Calculated properties

compound  space group  case  method  remark  substitution energy [eV]
hexagonal ZrO  P-62m  B-on-O substitution, 1 in 18  r2SCAN  -  5.9
titanium nickel silicide (TiNi3Si8)  C2/m  Al-on-Si substitution (site 2 of 4), 1 in 24  PBEsol  -  -0.5
HfTi2GeO8  Pmm2  F-on-O substitution (site 6 of 8), 1 in 32  r2SCAN  doubtful  -0.4
titanium gallium aluminum germanide (Ti4Ga2AlGe5)  C2  Hf-on-Ti substitution (12-fold site), 1 in 16  HSE06  -  -0.3
tetragonal SrTiO3  I4/mcm  K substituting for Sr, 1 in 8  r2SCAN+rVV10  -  4.8
ordered MgSe0.5Te0.5  R3m  Bi-on-Se substitution, 1 in 16  optPBE-vdW  doubtful: it includes the strain energy of another functional's geometry  3.3
mercury zinc selenide (HgZn2Se3)  Cc  S-on-Se substitution (site 2 of 3), 1 in 18  LDA  doubtful: it includes the strain energy of another functional's geometry  -0.3
BiTeO4  P1  I-on-Te substitution (3-fold site), 1 in 8  PBEsol  -  3.2
calcium magnesium ruthenium hydride (CaMgRuH6)  F-43m  Fe-on-Ru substitution, 1 in 4  MACE-MPA-0 (machine-learned potential)  -  0.6
MgZn5S3Te3  P3m1  Se-on-S substitution (next to 4 Zn), 1 in 9  r2SCAN  -  0.0
Ba2SbTe5  I4mm  As-on-Sb substitution, 1 in 4  PET-OMat-S (machine-learned potential)  -  0.3
indium phosphide (InP)  -  B-on-In substitution, 1 in 16  HSE06  doubtful: it includes the strain energy of another functional's geometry  1.5